Simulation summary

| compound | symmetry | case | method | remark | electron affinity (EA) [eV] | observed |
|---|---|---|---|---|---|---|
| anti-CdCl2-type Cs2O | - | (11-20) surface, 6.2 Å film | BLYP | - | 0.47 | Cs2O (R-3m): electron affinity 0.6 eV (n-type) |
| WS2 | - | vanadium substitutional on W in a sheet, 14.3% V | DFT-HSE06 | doubtful: the step to a band edge, which was taken from another method's bands, may not hold here | 5.68 | - |
| TiSc2SiO7 | Cm | (0 1 0) surface, 4.3 Å film | DFT (LDA) | - | 2.38 | - |
| ordered Ga0.8Al0.2P | I-4m2 | (1 0 0) surface, 5.8 Å film | DFT-PBEsol | - | 5.14 | - |
| NaNbO3 | R3c | (11-20) surface, 5.5 Å film | DFT-PBEsol | - | 2.45 | - |
| Mo4Te3SSe4 | - | isolated sheet | DFT-PBEsol | doubtful | 3.65 | - |
| 2H-GaP | - | (10-10) surface, 10.1 Å film | DFT-PBE | - | 3.79 | GaP (cubic, F-43m): electron affinity 4 eV |
| AlN | Fm-3m | (1 1 0) surface, 10.0 Å film | BLYP | - | 3.08 | AlN (wurtzite, P63mc): electron affinity 1.9 eV (298 K) |
| AlGaNAs | P3m1 | (11-20) surface, 3.5 Å film | DFT (LDA) | - | 3.30 | - |
| ordered Hf0.5Ti0.5O2 | Pc | (0 1 0) surface, 9.4 Å film | DFT-HSE06 | - | 4.08 | - |
| Al2Ga3P3As2 | R3m | (11-20) surface, 3.9 Å film | DFT (LDA) | - | 4.01 | - |
| ScTaO4 | Cmmm | (100) surface, 10.0 Å film | DFT-r2SCAN | - | 5.97 | - |
| coloradoite (HgTe) | - | (1 1 0) surface, 7.1 Å film | optB88-vdW | - | 4.13 | HgTe (F-43m): electron affinity 5.5 eV |
| AlGa2As2Sb | Imm2 | (0 1 0) surface, 6.2 Å film | LAK | - | 4.71 | - |
| antifluorite Li2Se | Fm-3m | (1 1 1) surface, 3.4 Å film | PBE+D3 | - | 1.56 | - |
| wurtzite InN | P63mc | (10-10) surface, 6.1 Å film | HSEsol | - | 4.47 | InN (P63mc): electron affinity 5.7 eV |
| Al2GaP3 | Imm2 | (0 1 0) surface, 17.4 Å film | DFT (LDA) | - | 4.53 | - |
| HfTe2 | Fd-3m | (0 0 1) surface, 11.3 Å film | DFT-r2SCAN | - | 5.01 | - |
| ordered In0.4Ga0.6P | Cm | (0 1 0) surface, 8.0 Å film | HSE06@PBE | - | 3.72 | - |
| theta-Al2O3 | C2/m | (100) surface, 5.8 Å film | HSE06@PBE | - | 2.39 | Al2O3 (phase not stated): electron affinity 1.92 eV |
| B3 AlSb | - | (1 1 0) surface, 10.9 Å film | PBE+D3 | - | 4.18 | electron affinity 3.65 eV (single crystal, (110) face, photoelectric threshold minus gap) |
| PdPtSe2S2 | P21/c | (0 0 1) surface, 11.2 Å film | DFT-PBE | - | 4.79 | - |
| W3S5Se | Cm | isolated sheet, 2 layers | DFT (LDA) | doubtful | 3.90 | - |
| ZrO2 | P42/nmc | (1 0 0) surface, 7.2 Å film | DFT-PBEsol | - | 2.46 | ZrO2 (phase not stated): electron affinity 2.5 eV |
| ordered Mg0.8Zn0.2S | C2/m | (1 0 0) surface, 10.6 Å film | DFT-PBE | - | 3.68 | - |
| RbSrCO3F | - | (11-20) film, about 8 Å thick | HSE06@PBE | - | 1.47 | - |
| alpha-SnS | - | (0 1 0) surface, 4.0 Å film | DFT-HSE06 | - | 3.62 | SnS (Pnma): electron affinity 3.65 eV (single crystal, 300 K, XPS and IPES) |
| ZnCdSeTe | R3m | (11-20) surface, 4.3 Å film | optB88-vdW | - | 3.63 | - |
| HfSnS4 | C2/m | sheet, 2 layers | DFT-r2SCAN | doubtful: the k-points may have missed a band edge, or a crossing of bands | 6.27 | - |
| rock salt ScN | - | (0 0 1) surface, 6.8 Å film | LAK | - | 3.01 | - |
| Li2GeO3 | Cmc21 | (1 0 0) surface, 9.6 Å film | PBE+D3 | - | 2.55 | - |
| CdHgS2 | Pmn21 | (100) surface, 8.3 Å film | DFT-PBEsol | - | 4.53 | - |